1T-VSe₂ (#164), point defect In_V, 1 in 9 by PBEsol+DMFT => highest long-lived on-site d-electron moment in the paramagnetic (PM) phase 0.770 μ_B, largest instantaneous d-shell moment m_inst 2.027 μ_B
tetragonal Ti₄Nb₄Zn (100) surface (#139), 9.4 Å film by GGA-PBEsol => work function 3.63 eV